Computed values

With PBE, we obtain for SbNbO4 in Pnna (remark: doubtful: it includes the strain energy of another functional's geometry) a structural energy difference relative to the Cmmm form of -172.2 meV atom⁻¹.

Calculations on MnFe3 in P-6m2, #187 with MEAM (force field) yield a structural energy difference relative to the Cmmm form of -14.92 meV atom⁻¹.

With PBEsol, we obtain for BiTaO4 in I4_1/amd, #141 a structural energy difference relative to the Cmmm form of 13.02 meV atom⁻¹.

With r²SCAN, we obtain for CoFe in Pm-3m (remark: doubtful: it includes the strain energy of another functional's geometry) a structural energy difference relative to the Cmmm form of -95.62 meV atom⁻¹.

Calculations on RuFe in Pm-3m with LAK (remark: doubtful: it includes the strain energy of another functional's geometry) yield a structural energy difference relative to the Cmmm form of -44.50 meV atom⁻¹.

Calculations on Ta2O5 in I4/mmm, #139 with r²SCAN (remark: doubtful: it includes the strain energy of another functional's geometry) yield a structural energy difference relative to the Cmmm form of 164.6 meV atom⁻¹.

Calculations on CuAl3 in P4/mmm, #123 with PBEsol (remark: doubtful: it includes the strain energy of another functional's geometry) yield a structural energy difference relative to the Cmmm form of -58.15 meV atom⁻¹.

Calculations on AsTaO4 in Cmmm (started as P-1) with RPBE (remark: doubtful: it includes the strain energy of another functional's geometry) yield a structural energy difference relative to the Cmmm form of 0.01 meV atom⁻¹.

Calculations on RuCu in R-3m, #166 with MS2 (remark: doubtful: it includes the strain energy of another functional's geometry) yield a structural energy difference relative to the Cmmm form of -116.6 meV atom⁻¹.

Calculations on HfSi in P6_3/mmc, #194 (initialized in the wurtzite phase) with PBEsol (remark: doubtful: it includes the strain energy of another functional's geometry) yield a structural energy difference relative to the Cmmm form of 392.7 meV atom⁻¹.

With LDA, we obtain for CoCu in Pm-3m, #221 (remark: doubtful: it includes the strain energy of another functional's geometry) a structural energy difference relative to the Cmmm form of 60.34 meV atom⁻¹.

With PW91, we obtain for RhCo in Pm-3m, #221 (remark: not the ground state; doubtful: it includes the strain energy of another functional's geometry) a structural energy difference relative to the Cmmm form of -36.88 meV atom⁻¹.

With LDA (VWN), we obtain for NbAg in R-3m, #166 (remark: doubtful: it includes the strain energy of another functional's geometry) a structural energy difference relative to the Cmmm form of 47.52 meV atom⁻¹.

With rigid-ion Morse (force field), we obtain for Mg3ZnO4 in Pm-3m, #221 a structural energy difference relative to the Cmmm form of 1.14 meV atom⁻¹.

With LAK, we obtain for CdIn in P-6m2, #187 (remark: doubtful: it includes the strain energy of another functional's geometry) a structural energy difference relative to the Cmmm form of 15.74 meV atom⁻¹.